r2SCAN+rVV10 predicts that S adsorbed on clean Nb(110), coverage 13.0 nm⁻² (0.92 nm² supercell) (remark: a rebuilt layer, which a real surface needn't reach; from a provisional projection) has an ICOHP(S-Nb), mean for added S bonded to 5 Nb of -2.44 eV and a mean BO(S–Nb) by ICOBI, added S bonded to 5 Nb of 0.39.